Calculated properties

Calculations on a neutral O interstitial in Zr3PtS8 (R-3m) (24-atom cell, from the pure elements) with DFT (PBEsol) (remark: doubtful: it includes the strain energy of another functional's geometry) yield a formation energy of 2.27 eV.